DFT results

Formula; Space group; System; Theory; Energy relative to the unstrained structure [meV/atom]; Average in-plane stress (tensile positive) [GPa]
AgAl; P-6m2, No. 187; biaxially strained by -0.8% in the (0001) plane; PET-OMat-S (machine-learned potential); 0.820; -0.983